First-principles data

At the r2SCAN+rVV10//rev-vdW-DF2 level, the reaction Cu(cod)* → Cu* + cod* on Al/Cu-terminated η2-CuAl(001) (axes b < c < a) (cod: 1,5-cyclooctadiene) (remark: the same calculation in rev-vdW-DF2 missed its lab check) shows an E_a from the adsorbed reactant of 1.47 eV.
At the rev-vdW-DF2 level, loss of a C atom from CC(O)CHC(O)O* to the Rh(100) surface, leaving OC(O)CHCO* + C* (remark: this method missed its lab check) shows an E_a from the adsorbed reactant of 0.91 eV.